First-principles data

When the strontium indium uranium bromide SrInUBr6 [P-31c] is calculated with r²SCAN+U, the electrons per atom (filled shells, Br 4p) is 5.5 and the band centre from the valence band top (filled shells, Br 4p) is -3.32 eV.

When the thallium actinium neptunium sulfide Tl2Ac2NpS6 [C2/m] is calculated with r²SCAN+rVV10, the electrons per atom (filled shells, Tl 6s) is 1.9, the band centre from the valence band top (filled shells, Tl 6s) is -3.97 eV, the electrons per atom (filled shells, Tl 6p) is 0.9, the electrons per atom (filled shells, Ac 6d) is 1.7, the electrons per atom (filled shells, Ac 5f) is 0.5 and the band centre from the valence band top (filled shells, Ac 5f) is -2.88 eV.

When barium hexafluoroarsenate [P-1] is calculated with r²SCAN+rVV10, the electrons per atom (filled shells, F 2p) is 5.6 and the band centre from the valence band top (filled shells, F 2p) is -1.73 eV.

When C19H10ClNO4 [Cc] is calculated with r²SCAN+rVV10, the electrons per atom (filled shells, N 2p) is 3.6, the band centre from the valence band top (filled shells, N 2p) is -6.29 eV, the electrons per atom (filled shells, Cl 3p) is 5.0 and the band centre from the valence band top (filled shells, Cl 3p) is -3.78 eV.

We ran r2SCAN meta-GGA on CeLiSbO [P4/nmm] and found that its electrons per atom (filled shells, Ce 5d) is 1.5, its band centre from the Fermi level (filled shells, Ce 5d) is -4.18 eV, its electrons per atom (filled shells, Ce 4f) is 1.1, its band centre from the Fermi level (filled shells, Ce 4f) is -1.16 eV, its electrons per atom (filled shells, Sb 5s) is 1.6 and its band centre from the Fermi level (filled shells, Sb 5s) is -8.76 eV.

We ran r2SCAN meta-GGA on PbCdTeO6 [P-31c] and found that its electrons per atom (filled shells, Te 5s) is 0.7, its band centre from the valence band top (filled shells, Te 5s) is -9.34 eV, its electrons per atom (filled shells, Te 5p) is 1.2, its band centre from the valence band top (filled shells, Te 5p) is -4.88 eV, its electrons per atom (filled shells, O 2p) is 5.0 and its band centre from the valence band top (filled shells, O 2p) is -2.14 eV.

We ran r²SCAN+U on the bismuth copper nickel oxide BiCuNiO4 [Imma] and found that its electrons per atom (filled shells, Bi 6s) is 1.2, its band centre from the Fermi level (filled shells, Bi 6s) is -10.08 eV, its electrons per atom (filled shells, Bi 6p) is 1.1, its band centre from the Fermi level (filled shells, Bi 6p) is -5.65 eV, its electrons per atom (filled shells, Cu 3d) is 9.7 and its band centre from the Fermi level (filled shells, Cu 3d) is -1.04 eV.

We ran r2SCAN meta-GGA on In2Sc4CN [P-3m1] and found that its electrons per atom (filled shells, Sc 3d) is 1.7, its band centre from the Fermi level (filled shells, Sc 3d) is -2.18 eV, its electrons per atom (filled shells, In 5s) is 1.3, its band centre from the Fermi level (filled shells, In 5s) is -5.05 eV, its electrons per atom (filled shells, In 5p) is 2.3 and its band centre from the Fermi level (filled shells, In 5p) is -2.09 eV.

When Na5CuO4H2 [Pnma] is calculated with r2SCAN meta-GGA, the electrons per atom (filled shells, Cu 3d) is 9.5, the band centre from the valence band top (filled shells, Cu 3d) is -1.49 eV, the electrons per atom (filled shells, O 2p) is 5.3, the band centre from the valence band top (filled shells, O 2p) is -2.93 eV, the electrons per atom (filled shells, H 1s) is 0.3 and the band centre from the valence band top (filled shells, H 1s) is -6.40 eV.

When USb [Pm-3m] is calculated with r²SCAN+rVV10, the electrons per atom (filled shells, U 6d) is 2.6, the electrons per atom (filled shells, U 5f) is 3.0, the band centre from the Fermi level (filled shells, U 5f) is -0.64 eV, the electrons per atom (filled shells, Sb 5s) is 1.4, the band centre from the Fermi level (filled shells, Sb 5s) is -9.32 eV and the electrons per atom (filled shells, Sb 5p) is 3.2.

When intermetallic MoCo5Ga4 [P4/mmm] is calculated with r2SCAN meta-GGA, the electrons per atom (filled shells, Mo 4d) is 5.3, the band centre from the Fermi level (filled shells, Mo 4d) is -2.98 eV, the electrons per atom (filled shells, Co 3d) is 7.9, the band centre from the Fermi level (filled shells, Co 3d) is -2.26 eV, the electrons per atom (filled shells, Ga 4s) is 1.1 and the band centre from the Fermi level (filled shells, Ga 4s) is -7.94 eV.

We ran r²SCAN+rVV10 on C18H32Cl2N2O4 [P-1] and found that its electrons per atom (filled shells, N 2p) is 3.1, its band centre from the valence band top (filled shells, N 2p) is -7.27 eV, its electrons per atom (filled shells, Cl 3p) is 5.1 and its band centre from the valence band top (filled shells, Cl 3p) is -3.58 eV.

When PBr3 [Pnma] is calculated with r²SCAN+rVV10, the electrons per atom (filled shells, P 3p) is 2.7, the electrons per atom (filled shells, Br 4p) is 5.2 and the band centre from the valence band top (filled shells, Br 4p) is -2.06 eV.

We ran r²SCAN+U on KMoP2O7 [P21/c] and found that its electrons per atom (filled shells, K 3p) is 6.0, its band centre from the valence band top (filled shells, K 3p) is -12.48 eV, its electrons per atom (filled shells, Mo 4d) is 4.0, its band centre from the valence band top (filled shells, Mo 4d) is -2.59 eV, its electrons per atom (filled shells, P 3p) is 1.1 and its band centre from the valence band top (filled shells, P 3p) is -6.56 eV.

We ran r²SCAN+rVV10 on the strontium bismuth selenide Sr8Bi5Se [I-4] and found that its electrons per atom (filled shells, Bi 6s) is 1.8, its band centre from the Fermi level (filled shells, Bi 6s) is -9.68 eV, its electrons per atom (filled shells, Bi 6p) is 4.8, its band centre from the Fermi level (filled shells, Bi 6p) is -1.06 eV, its electrons per atom (filled shells, Se 4p) is 5.4 and its band centre from the Fermi level (filled shells, Se 4p) is -2.72 eV.

When the iron beryllium phosphide Fe2BeP [Fm-3m] is calculated with r2SCAN meta-GGA, the electrons per atom (filled shells, Fe 3d) is 7.1, the band centre from the Fermi level (filled shells, Fe 3d) is -1.87 eV, the electrons per atom (filled shells, P 3p) is 3.3 and the band centre from the Fermi level (filled shells, P 3p) is -6.27 eV.